Simulation summary

cubic Mo4NbTa3 (space group Im-3m, no. 229) was studied in DFT-HSE06, where its K0 equals 244 GPa.
Rh2NiGa3 (space group P4/mmm) was studied in MACE-MPA-0 (machine-learned potential), where its K0 equals 172 GPa.
Ru2Rh3Pt2 (space group C2/m) was studied in PET-OMAD-S (machine-learned potential), where its K0 equals 298 GPa.
Within DFT-PBEsol, monoclinic CrAgSrSe3 (space group P21/m, no. 11) is found to have a K0 of 57 GPa.
Within PET-OMAD-S (machine-learned potential), monoclinic SnSc4SbTe2 (space group P2/m, no. 10) is found to have a K0 of 68 GPa.
Within MACE-MPA-0 (machine-learned potential), tetragonal tristrontium aluminate (space group I4/mmm, no. 139) is found to have a K0 of 120 GPa.
Within PET-OMAD-S (machine-learned potential), rhombohedral Pt4As7N (space group R3, no. 146) is found to have a K0 of 143 GPa.
Within DFT-PBEsol, tetragonal Pt2ScSi2 (space group P4/nmm, no. 129) is found to have a K0 of 176 GPa.
hexagonal Mn3Zr3Ge2Si (space group P-62m, no. 189) was studied in DFT-PBEsol, where its K0 equals 95 GPa.
monoclinic Co2La4SiGe3 (space group Cm, no. 8) was studied in PET-OMat-S (machine-learned potential), where its K0 equals 70 GPa.
tetragonal Pd3Te (space group I-4, no. 82) was studied in MACE-MPA-0 (machine-learned potential), where its K0 equals 122 GPa.
Within PET-OMAD-S (machine-learned potential), monoclinic Cd3ZnPt4La3 (space group Cm, no. 8) is found to have a K0 of 90 GPa.
monoclinic CuScSSe (space group C2/m, no. 12) was studied in PET-OMat-S (machine-learned potential), where its K0 equals 64 GPa.
Within BEEF-vdW, cubic Co3VSe4 (space group P-43m, no. 215) is found to have a K0 of 48 GPa.
Within DFT-PBEsol, rhombohedral BiLa2Te (space group R-3m, no. 166) is found to have a K0 of 57 GPa.
Within DFT-PBEsol, Ca4IrCu (space group C2/c) is found to have a K0 of 34 GPa.